Simulation summary

HSE06 ΔSCF on r²SCAN+rVV10 geometries predicts that an In atom (bonded to 3 Cl, and to 2 O of the surface) of intact adsorbed InCl3 on amorphous InGaZnO4 with 6.9 OH per nm² (coverage 0.86 per nm²) (remark: not checked against measurements; one small patch, and a learned potential made the glass; the surface is metastable, as it has a lower form; partly dissociated, with a bond stretched by over 18%; a bond of the surface opens) has an In 3d5/2 binding energy shift relative to In bonded to 3 Cl in gas-phase InCl3 of -2.93 eV.